First-principles data

| Compound | Space group | Functional | Result |
|---|---|---|---|
| rhombohedral In$_{4}$AuPt$_{2}$ | R-3m | DFT-r2SCAN | free-carrier plasma energy without interband screening 6.46 eV; lowest principal unscreened plasma frequency 5.65 eV; lowest plasmon excitation energy 10.20 eV; localized surface plasmon resonance quality factor −ε$_{1}$/ε$_{2}$ at 633 nm 0.91; total solar absorptance of an opaque surface 29 %; visible light transmission (VLT) through a 10 nm film 36 % |
| orthorhombic Rh$_{3}$CaGe$_{6}$ | Cmcm | DFT-r2SCAN | free-carrier plasma energy without interband screening 3.23 eV; lowest principal unscreened plasma frequency 1.73 eV; lowest plasmon excitation energy 17.57 eV; total solar absorptance of an opaque surface 47 %; visible light transmission (VLT) through a 10 nm film 26 %; bandwidth of hyperbolic dispersion 0.00 eV |
| monoclinic Zn$_{5}$Ni$_{6}$Nb | P2/m | DFT-r2SCAN | free-carrier plasma energy without interband screening 2.85 eV; lowest principal unscreened plasma frequency 2.37 eV; lowest plasmon excitation energy 14.22 eV; localized surface plasmon resonance quality factor −ε$_{1}$/ε$_{2}$ at 633 nm 0.04; total solar absorptance of an opaque surface 40 %; visible light transmission (VLT) through a 10 nm film 19 % |
| hexagonal Sn$_{3}$Ti$_{5}$Si | P6$_{3}$/mcm | DFT-r2SCAN | free-carrier plasma energy without interband screening 2.65 eV; lowest principal unscreened plasma frequency 2.10 eV; lowest plasmon excitation energy 16.90 eV; total solar absorptance of an opaque surface 47 %; visible light transmission (VLT) through a 10 nm film 29 %; bandwidth of hyperbolic dispersion 0.00 eV |
| orthorhombic Cu$_{5}$Pd$_{6}$Mg | Immm | DFT-r2SCAN | free-carrier plasma energy without interband screening 5.45 eV; lowest principal unscreened plasma frequency 5.34 eV; localized surface plasmon resonance quality factor −ε$_{1}$/ε$_{2}$ at 633 nm 0.43; total solar absorptance of an opaque surface 37 %; visible light transmission (VLT) through a 10 nm film 25 %; bandwidth of hyperbolic dispersion 0.00 eV |
| tetragonal Al$_{7}$CuSr$_{2}$ | P-4m2 | DFT-r2SCAN | free-carrier plasma energy without interband screening 4.09 eV; lowest principal unscreened plasma frequency 1.93 eV; lowest plasmon excitation energy 12.88 eV; total solar absorptance of an opaque surface 40 %; visible light transmission (VLT) through a 10 nm film 17 %; bandwidth of hyperbolic dispersion 0.00 eV |
| tetragonal Ga$_{3}$Ru$_{4}$Cr | I4/mmm | DFT-r2SCAN | free-carrier plasma energy without interband screening 4.86 eV; lowest principal unscreened plasma frequency 4.19 eV; lowest plasmon excitation energy 19.88 eV; total solar absorptance of an opaque surface 43 %; visible light transmission (VLT) through a 10 nm film 23 %; bandwidth of hyperbolic dispersion 0.00 eV |
| cubic ZnRhLa$_{4}$ | F-43m | DFT-r2SCAN | free-carrier plasma energy without interband screening 1.37 eV; lowest plasmon excitation energy 10.44 eV; localized surface plasmon resonance quality factor −ε$_{1}$/ε$_{2}$ at 633 nm 0.63; total solar absorptance of an opaque surface 34 %; visible light transmission (VLT) through a 10 nm film 25 %; mean ε2 over 800–2500 nm (interband only, no Drude term) 61 |
| La3CoSb | Pm-3m | r2SCAN+rVV10 | free-carrier plasma energy without interband screening 2.83 eV; lowest plasmon excitation energy 9.86 eV; total solar absorptance of an opaque surface 47 %; visible light transmission (VLT) through a 10 nm film 33 %; mean ε2 over 800–2500 nm (interband only, no Drude term) 32 |
| orthorhombic Ga$_{3}$Mg$_{5}$La | Cmcm | DFT-r2SCAN | free-carrier plasma energy without interband screening 3.40 eV; lowest principal unscreened plasma frequency 2.79 eV; lowest plasmon excitation energy 12.15 eV; localized surface plasmon resonance quality factor −ε$_{1}$/ε$_{2}$ at 633 nm 0.27; total solar absorptance of an opaque surface 35 %; visible light transmission (VLT) through a 10 nm film 18 % |
| orthorhombic SnGa$_{2}$Nb$_{5}$ | Fmmm | DFT-r2SCAN | free-carrier plasma energy without interband screening 2.94 eV; lowest principal unscreened plasma frequency 2.31 eV; lowest plasmon excitation energy 19.28 eV; total solar absorptance of an opaque surface 43 %; visible light transmission (VLT) through a 10 nm film 20 %; bandwidth of hyperbolic dispersion 0.00 eV |
| tetragonal CuFeZr$_{2}$ | P4/mmm | DFT-r2SCAN | free-carrier plasma energy without interband screening 4.92 eV; lowest principal unscreened plasma frequency 4.74 eV; lowest plasmon excitation energy 15.00 eV; total solar absorptance of an opaque surface 42 %; visible light transmission (VLT) through a 10 nm film 25 %; bandwidth of hyperbolic dispersion 0.00 eV |
| monoclinic Ga$_{2}$CuBa$_{2}$ | C2/m | DFT-r2SCAN | free-carrier plasma energy without interband screening 2.51 eV; lowest principal unscreened plasma frequency 2.32 eV; lowest plasmon excitation energy 10.05 eV; total solar absorptance of an opaque surface 46 %; visible light transmission (VLT) through a 10 nm film 31 %; bandwidth of hyperbolic dispersion 0.00 eV |
| Nb2CrFe | Fm-3m | DFT-r2SCAN | free-carrier plasma energy without interband screening 3.91 eV; lowest plasmon excitation energy 11.23 eV; localized surface plasmon resonance quality factor −ε$_{1}$/ε$_{2}$ at 633 nm 0.17; total solar absorptance of an opaque surface 35 %; visible light transmission (VLT) through a 10 nm film 12 %; mean ε2 over 800–2500 nm (interband only, no Drude term) 55 |
| monoclinic Y$_{6}$C$_{2}$Se$_{3}$S | C2/m | DFT-r2SCAN | free-carrier plasma energy without interband screening 3.26 eV; lowest principal unscreened plasma frequency 2.85 eV; lowest plasmon excitation energy 16.89 eV; total solar absorptance of an opaque surface 66 %; visible light transmission (VLT) through a 10 nm film 57 %; bandwidth of hyperbolic dispersion 0.03 eV |
| TbRhGe2 | Immm | DFT-r2SCAN | free-carrier plasma energy without interband screening 3.25 eV; lowest principal unscreened plasma frequency 1.91 eV; lowest plasmon excitation energy 16.94 eV; total solar absorptance of an opaque surface 49 %; visible light transmission (VLT) through a 10 nm film 27 %; bandwidth of hyperbolic dispersion 0.00 eV |
| trigonal Ga$_{2}$Au$_{2}$MgSc | P-3m1 | DFT-r2SCAN | free-carrier plasma energy without interband screening 5.77 eV; lowest principal unscreened plasma frequency 5.15 eV; lowest plasmon excitation energy 12.58 eV; localized surface plasmon resonance quality factor −ε$_{1}$/ε$_{2}$ at 633 nm 0.09; total solar absorptance of an opaque surface 40 %; visible light transmission (VLT) through a 10 nm film 31 % |
| Mn3FeN | Pm-3m | DFT-r2SCAN | free-carrier plasma energy without interband screening 2.46 eV; lowest plasmon excitation energy 12.23 eV; total solar absorptance of an opaque surface 47 %; visible light transmission (VLT) through a 10 nm film 27 %; mean ε2 over 800–2500 nm (interband only, no Drude term) 34 |
| tetragonal AlNi$_{4}$La$_{2}$Ge$_{3}$ | P-4m2 | DFT-r2SCAN | free-carrier plasma energy without interband screening 3.90 eV; lowest principal unscreened plasma frequency 2.64 eV; lowest plasmon excitation energy 15.01 eV; localized surface plasmon resonance quality factor −ε$_{1}$/ε$_{2}$ at 633 nm 0.11; total solar absorptance of an opaque surface 43 %; visible light transmission (VLT) through a 10 nm film 34 % |
| monoclinic AuPtBaSb$_{2}$ | P2$_{1}$/m | r2SCAN+rVV10 | free-carrier plasma energy without interband screening 3.99 eV; lowest principal unscreened plasma frequency 2.88 eV; lowest plasmon excitation energy 12.17 eV; total solar absorptance of an opaque surface 45 %; visible light transmission (VLT) through a 10 nm film 34 %; bandwidth of hyperbolic dispersion 0.00 eV |
| orthorhombic ordered Ba$_{0.5}$Sr$_{0.5}$Mg$_{5}$ | Pmmm | DFT-r2SCAN | free-carrier plasma energy without interband screening 4.41 eV; lowest principal unscreened plasma frequency 4.03 eV; lowest plasmon excitation energy 9.59 eV; localized surface plasmon resonance quality factor −ε$_{1}$/ε$_{2}$ at 633 nm 1.1; total solar absorptance of an opaque surface 27 %; visible light transmission (VLT) through a 10 nm film 28 % |
| cubic Mg$_{2}$Ba | Fd-3m | DFT-r2SCAN | free-carrier plasma energy without interband screening 3.44 eV; lowest plasmon excitation energy 8.80 eV; localized surface plasmon resonance quality factor −ε$_{1}$/ε$_{2}$ at 633 nm 1.2; total solar absorptance of an opaque surface 32 %; visible light transmission (VLT) through a 10 nm film 46 %; mean ε2 over 800–2500 nm (interband only, no Drude term) 40 |
| tetragonal ZnVHf$_{2}$ | P4/mmm | DFT-r2SCAN | free-carrier plasma energy without interband screening 2.10 eV; lowest principal unscreened plasma frequency 1.84 eV; lowest plasmon excitation energy 16.10 eV; total solar absorptance of an opaque surface 48 %; visible light transmission (VLT) through a 10 nm film 24 %; bandwidth of hyperbolic dispersion 0.00 eV |
| cubic Al$_{41}$V$_{4}$ | F-43m | DFT-r2SCAN | free-carrier plasma energy without interband screening 2.30 eV; lowest plasmon excitation energy 16.33 eV; localized surface plasmon resonance quality factor −ε$_{1}$/ε$_{2}$ at 633 nm 0.25; total solar absorptance of an opaque surface 28 %; visible light transmission (VLT) through a 10 nm film 9 %; mean ε2 over 800–2500 nm (interband only, no Drude term) 81 |